Relaxed structures from a DFT study of the aqueous cleavage of the Si-O bond of Si(OH)3-OSi(CH3)3 (a cluster model of a silylated oxide or low-k film) by H3PO4; 3 further explicit waters

They can include metastable forms and fragments. Learned potentials proposed many of the starting structures.

The reactants' complex (3 C, 21 H, 11 O, 1 P and 2 Si atoms, singlet), relaxed in B3LYP-D4 in a continuum of water:
38
pbc="F F F"
C 2.039 -1.81 1.142
Si 1.633 -0.124 1.814
C 2.762 1.183 1.114
C 1.632 -0.103 3.675
O 0.058 0.235 1.313
Si -0.804 1.532 0.826
O -0.317 1.822 -0.719
O -0.56 2.825 1.798
O -2.401 1.266 0.916
O 0.292 -1.558 -4.098
P -0.292 -1.098 -2.704
O 0.75 -0.074 -2.133
O -0.254 -2.384 -1.822
O -1.65 -0.518 -2.901
O -3.333 -0.649 -0.732
O -1.327 -2.116 0.47
O -2.075 2.193 -2.635
H 1.344 -2.575 1.525
H 3.06 -2.097 1.444
H 1.992 -1.819 0.042
H 2.72 1.196 0.013
H 2.493 2.187 1.482
H 3.804 0.985 1.414
H 1.342 0.89 4.056
H 0.925 -0.846 4.077
H 2.636 -0.339 4.067
H -0.988 2.133 -1.397
H 0.335 3.184 1.887
H -2.809 0.591 0.314
H 0.372 0.668 -1.552
H 1.17 -1.979 -4.079
H -0.658 -2.295 -0.87
H -4.272 -0.747 -0.95
H -2.843 -0.603 -1.588
H -0.859 -1.358 0.882
H -2.192 -1.741 0.188
H -1.76 2.697 -3.401
H -1.964 1.244 -2.88

The products' complex (3 C, 21 H, 11 O, 1 P and 2 Si atoms, singlet), relaxed in B3LYP-D4 in a continuum of water:
38
pbc="F F F"
C 3.102 0.408 -1.257
Si 1.628 -0.429 -2.025
C 0.351 0.781 -2.643
C 2.145 -1.585 -3.394
O 0.948 -1.349 -0.78
Si -0.847 1.846 1.645
O -2.131 2.268 0.756
O -0.836 2.638 3.054
O 0.495 2.157 0.768
O -0.09 -1.123 3.932
P -0.231 -1.075 2.458
O -1.121 -2.25 1.924
O -0.963 0.217 1.941
O 1.163 -1.117 1.749
O -0.941 1.132 5.243
O -2.851 0.493 -1.172
O -1.696 -1.928 -0.608
H 2.8 1.087 -0.444
H 3.645 0.999 -2.013
H 3.803 -0.336 -0.843
H -0.51 0.249 -3.081
H -0.016 1.426 -1.83
H 0.782 1.426 -3.427
H 2.608 -1.022 -4.222
H 1.277 -2.131 -3.8
H 2.878 -2.326 -3.033
H -2.405 1.669 0.016
H -0.923 2.117 3.904
H 1.366 1.996 1.159
H 1.132 -1.186 0.723
H -1.396 -2.173 0.953
H -2.526 0.766 -2.046
H -0.661 0.265 4.86
H -1.841 0.986 5.574
H 0.002 -1.622 -0.862
H -3.818 0.455 -1.262
H -2.178 -1.089 -0.818
H -2.143 -2.637 -1.096

An intermediate (3 C, 21 H, 11 O, 1 P and 2 Si atoms, singlet), relaxed in B3LYP-D4 in a continuum of water:
38
pbc="F F F"
C -2.142 1.335 0.853
Si -1.148 0.217 1.973
C -2.205 -0.341 3.411
C 0.375 1.081 2.625
O -0.732 -1.176 1.168
Si 0.018 -1.739 -0.181
O 1.671 -2.084 -0.087
O -0.477 -3.39 0.027
O -0.734 -1.674 -1.689
O 2.77 1.324 -0.367
P 1.508 1.012 -1.201
O 2.011 0.477 -2.589
O 0.832 2.401 -1.403
O 0.558 0.047 -0.55
O -0.182 -0.201 -3.824
O 3.426 -0.534 1.196
O -1.166 2.245 -3.013
H -1.535 1.717 0.02
H -3.006 0.793 0.432
H -2.53 2.198 1.42
H -2.532 0.522 4.014
H -3.106 -0.871 3.06
H -1.645 -1.023 4.072
H 0.083 1.902 3.301
H 1.003 0.38 3.2
H 0.988 1.505 1.818
H 1.824 -3.032 0.044
H -0.564 -3.656 0.952
H -1.216 -2.493 -1.877
H 4.327 -0.855 1.031
H 1.254 0.19 -3.198
H 0.01 2.389 -2.021
H -0.461 -0.829 -3.1
H -0.227 -0.687 -4.661
H 2.819 -1.216 0.796
H 3.095 0.58 0.294
H -0.969 1.369 -3.423
H -1.994 2.118 -2.523

An intermediate (3 C, 21 H, 11 O, 1 P and 2 Si atoms, singlet), relaxed in B3LYP-D4 in a continuum of water:
38
pbc="F F F"
C 2.055 1.648 -1.146
Si 1.342 -0.056 -1.399
C 0.936 -0.338 -3.199
C 2.509 -1.363 -0.761
O -0.06 -0.195 -0.52
Si -1.635 0.192 -0.437
O -2.408 -0.281 0.961
O -1.996 -1.596 -1.118
O -2.503 0.69 -1.756
O -1.368 4.075 1.142
P -1.15 2.537 1.471
O 0.364 2.46 1.877
O -2.065 1.989 2.514
O -1.361 1.883 0.09
O -0.657 -3.437 0.159
O -0.602 -1.809 2.385
O 1.252 0.193 2.717
H 1.339 2.428 -1.45
H 2.972 1.773 -1.746
H 2.314 1.817 -0.089
H 1.847 -0.281 -3.818
H 0.482 -1.331 -3.351
H 0.227 0.421 -3.568
H 3.478 -1.305 -1.285
H 2.099 -2.374 -0.918
H 2.699 -1.234 0.317
H -1.351 -1.308 1.982
H -1.484 -2.337 -0.651
H -2.64 1.648 -1.793
H -1.268 4.671 1.904
H -2.928 -1.865 -1.15
H -2.52 0.438 1.624
H 0.227 -3.54 -0.227
H -0.514 -2.978 1.021
H 0.601 -0.546 2.608
H -0.943 -2.172 3.217
H 0.694 1.549 2.209
H 2.018 -0.064 2.181

An intermediate (3 C, 21 H, 11 O, 1 P and 2 Si atoms, singlet), relaxed in B3LYP-D4 in a continuum of water:
38
pbc="F F F"
C 3.522 -1.625 0.495
Si 1.894 -1.051 1.183
C 1.88 0.762 1.597
C 1.412 -2.063 2.671
O 0.669 -1.378 0.016
Si 0.054 -0.281 -1.507
O -0.511 0.712 -2.798
O 1.663 0.081 -1.652
O -0.617 -1.663 -2.125
O -3.298 0.755 -0.448
P -2.058 0.75 0.526
O -1.936 2.165 1.191
O -0.794 0.626 -0.373
O -2.219 -0.302 1.558
O -1.85 4.054 -0.583
O -1.355 -2.764 0.902
O -2.638 2.246 -2.494
H 3.833 -1.03 -0.376
H 3.465 -2.684 0.193
H 4.302 -1.536 1.27
H 0.897 1.068 1.986
H 2.632 0.957 2.381
H 2.122 1.387 0.726
H 0.443 -1.738 3.083
H 1.344 -3.136 2.43
H 2.174 -1.94 3.459
H -0.356 0.357 -3.685
H 1.844 0.765 -2.312
H -0.392 -2.505 -1.704
H -3.18 1.336 -1.267
H -1.865 2.942 0.532
H -1.796 -1.944 1.239
H -0.95 4.367 -0.764
H -2.115 3.539 -1.383
H -0.065 -1.98 0.371
H -1.14 -3.286 1.69
H -1.841 1.691 -2.736
H -3.175 2.347 -3.295

An intermediate (3 C, 21 H, 11 O, 1 P and 2 Si atoms, singlet), relaxed in B3LYP-D4 in a continuum of water:
38
pbc="F F F"
C 1.683 1.401 -3.278
Si -0.081 1.388 -2.698
C -1.188 0.491 -3.892
C -0.725 3.073 -2.262
O -0.173 0.44 -1.256
Si 0.133 0.788 0.532
O 0.484 1.063 2.336
O -1.381 1.402 0.765
O 1.396 1.755 0.1
O -0.313 -2.042 -1.239
P -0.114 -2.221 0.253
O 0.817 -3.288 0.728
O -1.571 -2.386 0.871
O 0.407 -0.824 0.823
O 0.547 -0.844 3.934
O 2.299 -2.654 2.919
O -1.739 -2.378 3.544
H 2.341 1.924 -2.567
H 2.057 0.371 -3.406
H 1.752 1.911 -4.253
H -0.832 -0.536 -4.07
H -2.221 0.44 -3.513
H -1.202 1.017 -4.861
H -1.752 3.014 -1.865
H -0.748 3.701 -3.168
H -0.09 3.573 -1.516
H 0.079 1.834 2.764
H -1.953 1.442 -0.015
H 1.877 2.17 0.83
H -0.293 -1.354 3.87
H -0.27 -0.6 -1.405
H -1.615 -2.435 1.867
H 1.241 -1.473 3.599
H 3.13 -2.263 2.611
H 0.484 0.242 3.017
H 1.809 -2.905 2.094
H -2.58 -1.99 3.837
H -1.699 -3.249 3.973
